{"compound": "thermal atomic layer deposition of MoSi2 on Si-terminated tetragonal MoSi2(112) using Mo((CH3)3CN)2(N(CH3)2)2 followed by Si3H8", "system": "doses: 10 Pa for 2 s then 100 Pa for 10 s, with 5 s purges", "method": "a mean-field microkinetic model on RPBE//rev-vdW-DF2 (worse than guessing on published processes)", "remark": "this model missed its lab check; growth from the precursor alone may be false; the model has no sink for the precursor's carbon, so any that stays limits growth; saturation is unsure, as dense layers rebuild the surface; no growth of MoSi2; that may be false, as this functional puts deposition too far uphill", "net Mo GPC at 400 °C [atoms/nm²]": 0.00, "net Si GPC at 400 °C [atoms/nm²]": 0.00}
{"compound": "Ru(acac)(CO)(ads) on Ru(0001)", "system": "acac: acetylacetonate", "method": "optB88-vdW//rev-vdW-DF2", "remark": "the same calculation in rev-vdW-DF2 missed its lab check", "formation energy w.r.t. Ru(s) + CH4(g) + H2O(g) + H2(g) [eV]": 5.32}
{"compound": "amorphous Al2O3 with 7.2 OH per nm²", "system": "reaction O-H* + MoO2Cl2 → O-MoO2Cl* + HCl at a full inhibitor layer of butylamine (bound by BuNH2 + OH* → C4H10N* + H2O; 3.6 per nm²), 1.11 nm² cell, gas at 10 Pa", "method": "transition-state theory on ωB97M-V//r²SCAN+rVV10", "remark": "not checked against measurements; an unconfirmed saddle; one patch of a glass that a learned potential made; the slab has a lower form; with estimated vibrations", "Arrhenius E_a of the reaction from the adsorbed state at 400 °C [eV]": 0.86, "log10 of the rate constant from the adsorbed state in s⁻¹ at 400 °C": 6.8, "lg(k_rev/s⁻¹), T = 400 °C": 10.5, "decadic logarithm of the reaction probability per incident molecule at 400 °C": -3.4}
{"compound": "bare Ru(0001) surface relative to amorphous HfO2 with 6.7 OH nm⁻²", "system": "initial uptake of HfCl4 after the inhibitor 2,2,6,6-tetramethyl-3,5-heptanedione (enol) (100 Pa; a layer with a one-molecule gap in each cell wherever it stays), precursor gas at 10 Pa", "method": "transition-state theory on optB88-vdW//r²SCAN+rVV10 (no better than guessing on published processes)", "remark": "r2SCAN+rVV10 missed its lab check on sticking probabilities; first steps on ideal surfaces, not a film's selectivity; one patch of a glass that a learned potential made; this approach missed its lab check on selectivity; uptake on Ru(0001) is rough", "base-10 logarithm of the uptake rate on Ru(0001) relative to HfO2 at 150 °C": 0.0, "base-10 logarithm of the uptake rate on Ru(0001) relative to HfO2 at 250 °C": 0.0}
{"compound": "a-InGaZnO4 model prepared by cooling at 270 K/ps", "system": "O atom (bonded to 2 In and 1 Ga at 1.85 to 2.14 Å) (the lower in coupling of 2 such), pristine, quenched model 5", "method": "r2SCAN meta-GGA", "remark": "such values missed their lab check; a learned potential made the glass", "C_Q(¹⁷O) [MHz]": 4.25, "quadrupolar asymmetry": 0.77}
{"compound": "a-HfO2 with an areal fluorine density of 6.7×10¹⁴ cm⁻²", "system": "reaction Hf* + 4 F* + 4 Al(CH3)3(g) → Hf vacancy + Hf(CH3)4(g) + 4 AlF(CH3)2(g) at a top Hf atom (originally bonded to 5 F and 1 O), surface unit cell of 1.19 nm²", "method": "r²SCAN+rVV10", "remark": "this method missed its lab check on which materials etch; one patch of a glass that a learned potential made; the surface is metastable, as it has a lower form", "energy of the overall reaction per atom removed [eV]": 5.49}
{"compound": "α-quartz silica", "space_group": "P3_221", "system": "arsenic atom occupying an oxygen lattice site (As_{O}), net spin moment: 1 μB for charge +2, 0 μB for charge +1, metastable defect configuration for charge +2", "method": "r2SCAN meta-GGA", "remark": "the spin is unsure; a lower state was found; this method missed its lab check", "(2+/1+) level relative to the valence band maximum [eV]": 0.18, "(2+/1+) level's depth below the conduction band minimum [eV]": 6.43}
{"compound": "NH2NH* → NHNH* + H* on Ir(111) precovered with 13.6 F/nm²", "system": "1.03 nm² surface supercell", "method": "harmonic transition-state theory on rev-vdW-DF2", "remark": "this method missed its lab check on clean surfaces' barriers; the barrier may be too high, as the path starts above the reactants' lowest state", "log10(k_1/s⁻¹), forward step, T = 200 °C": 1.7, "log10(k_1/s⁻¹), forward step, T = 300 °C": 3.7, "log10(k_1/s⁻¹), forward step, T = 400 °C": 5.2, "log10 of the reverse reaction rate per site in s⁻¹ at unit coverages and 300 °C": 5.5}
{"compound": "SiGe (F-43m) with Sb on 0.926% of the Si sites (2.2×10²⁰ cm⁻³)", "system": "ordered alloy, periodic array of neutral dopants, at the undoped r2SCAN lattice, no spin-orbit coupling", "method": "TASK on r²SCAN geometries", "remark": "not checked against measurements", "E_F − E_C [eV]": 0.103}
{"compound": "third transition state in the aqueous cleavage of the Si-O bond of Si(OSi(OH)3)F2-OSi(OH)3 (a cluster model of SiO2) by HF with H3O⁺", "system": "3 further explicit waters, etchant at 1 mol/L, its parts already together, associative path; at this point: Si-O breaks", "method": "B3LYP-D4/C-PCM", "Si(central)–O(leaving) bond length [angstrom]": 2.124, "imaginary frequency magnitude [cm-1]": 92}
{"compound": "the gas-phase dissociation ZnHBr⁻ → ZnH⁻ + Br", "method": "ωB97M-V//ωB97X-D3(BJ)", "remark": "not checked against measurements", "D(0 K) [eV]": 3.54}
{"compound": "Rh(111) (clean surface)", "system": "O atom (bonded to C and Si) of intact adsorbed Si(OEt)4, areal coverage of 1.01 per square nanometer", "method": "PBEsol ΔSCF on r²SCAN+rVV10 geometries", "remark": "its lab check passed, but had no case like this; the hole is probably overscreened in this small cell; a charge-transfer final state, so the main line may lie higher", "binding energy E_b of the oxygen 1s level with respect to the Fermi energy after calibration to one experimental line [eV]": 533.37}
{"compound": "gaseous Ti(iPr)(OMe)3", "system": "name: isopropyltrimethoxotitanium", "method": "B2GP-PLYP-D3(BJ)//ωB97X-D3(BJ)", "remark": "not checked against measurements", "vertical ionisation energy (VIE) [eV]": 8.00, "adiabatic ionization energy [eV]": 7.17, "AEA [eV]": 0.08, "vertical detachment energy of the anion [eV]": 0.87}
{"compound": "silicon", "system": "substitutional palladium dopant (Pd_{Si}), total magnetization (μB): 0 for q = 0, 1 for q = -1", "method": "DD-r²SCAN", "remark": "the spin is unsure; such values missed their lab check", "energy released on relaxing charge state 0 from the equilibrium geometry of charge state -1 to its own [eV]": 0.14, "Huang–Rhys factor in charge state 0, starting from the geometry of charge state -1": 8.3, "ħΩ (charge 0, 0/-1 configuration coordinate) [meV]": 17, "energy released on relaxing charge state -1 from the equilibrium geometry of charge state 0 to its own [eV]": 0.14, "Huang–Rhys factor in charge state -1, starting from the geometry of charge state 0": 11, "ħΩ (charge -1, 0/-1 configuration coordinate) [meV]": 13}
{"compound": "gas-phase dissociative electron attachment e⁻ + WF5(OEt) → WF4(OEt) + F⁻", "method": "r²SCAN-D4//ωB97X-D3(BJ)", "remark": "not checked against measurements", "reaction threshold energy from thermochemistry at 0 K [eV]": 2.04}
{"compound": "Ge_Ti in a-TiN", "system": "site-averaged", "method": "PBEsol on r²SCAN geometries", "remark": "not checked against measurements; a learned potential made the glass; some hops don't start from their lowest state; sites were chosen for an easy hop of the host's atom", "barrier to jump into a neighbouring Ti vacancy [eV]": 0.84}
{"compound": "a-GaZnO (Ga:Zn = 2:1)", "system": "Ga atom (bonded to 5 O; 3.36 Å from the defect) at interstitial H (charge +1; as a hydroxyl; nearest metals Ga at 2.4 Å, Zn at 2.5 Å, Zn at 2.5 Å, Ga at 2.7 Å and Ga at 2.8 Å)", "method": "r2SCAN meta-GGA", "remark": "such values missed their lab check; a learned potential made the glass", "C_Q (e²qQ/h) of ⁷¹Ga [MHz]": -7.2, "quadrupolar asymmetry": 0.41}
{"compound": "clean Ge(100)-p(2×2) with buckled dimers", "system": "O atom (in O2; bonded to O, and to Ge of the surface; one of 2 alike) of reacted O3 (split into O (on Ge) and O2 (on Ge)), areal coverage of 0.78 per square nanometer", "method": "r²SCAN on r²SCAN+rVV10 geometries", "remark": "other products may be lower; less sure, as electrons probably drifted into a level that the hole pulls down", "net Bader charge of the core-ionized oxygen atom, core-hole charge included [e]": -0.41, "increase in the adsorbate's Bader electron population with the core hole (an overestimate of the charge transfer)": 0.59}
{"compound": "the gas-phase dissociation tBu⁻ → CMe2⁻ + CH3", "system": "parent molecule: tert-butyl radical", "method": "ωB97M-V//ωB97X-D3(BJ)", "remark": "not checked against measurements; the ion is at best metastable", "D(0 K) [eV]": 3.61}
{"compound": "CH3O(ads) on Mo(110)", "method": "r²SCAN+rVV10//rev-vdW-DF2", "remark": "the same calculation in rev-vdW-DF2 missed its lab check", "formation energy (gas-phase references: CH4, H2O, H2) [eV]": -0.57}
{"compound": "amorphous Si3N4 with 4.3 NH2 and 4.3 NH per nm²", "system": "(1-ethyl-1,4-cyclohexadiene)(ethylbenzene)ruthenium adsorbed, 1.16 nm² cell", "method": "ωB97M-V//r²SCAN+rVV10", "remark": "not checked against measurements; crowded by its periodic images; one patch of a glass that a learned potential made; the slab has a lower form", "non-dissociative adsorption energy (negative if bound) [eV]": -1.13}
{"compound": "OSG network (SiCOH) of composition Si27C18O45H54 with 1.5 silicon atoms per CH3 group", "system": "reaction Si-O + NH3 → Si-NH2 + H-O of one molecule with one Si-O bond, via the lowest-energy TS located among the bonds studied", "method": "rev-vdW-DF2 on r²SCAN+rVV10 geometries", "remark": "barely checked against measurements; the glass is a bond-switching model; probably about 0.2 eV too low, to judge by coupled cluster on molecules", "E_a (from the molecule's lowest state next to the bond) [eV]": 1.27}
{"compound": "N3 Nb4", "space_group": "I4/mmm", "system": "vacancy-mediated aluminum diffusion, substitutional on the Nb site, paired with V_Nb", "method": "RPBE on r²SCAN geometries", "remark": "the same calculation in r2SCAN missed its lab check", "diffusion activation energy at constant vacancy concentration [eV]": 3.13}
{"compound": "near-interface Si dangling-bond defect (two Ge neighbors, one O neighbor) in HfO2/SiO2/strained Si0.75Ge0.25(001) (lattice-matched in plane to Si)", "system": "0.4 Å into the Si0.75Ge0.25 from interface 4, the lower (001) face of Si0.75Ge0.25 against SiO2, total charge 0, reaction: Si-H + H′2 → Si-H′ + HH′", "method": "r²SCAN + harmonic transition-state theory", "remark": "one path at one site in one model; the reactants have a lower arrangement; only H's modes are counted; no tunnelling; the same calculation in HSE06 missed its lab check", "hydrogen-to-deuterium isotope effect on the forward reaction rate at 125 °C": 2.5, "hydrogen-to-deuterium isotope effect on the forward reaction rate at 400 °C": 2.2}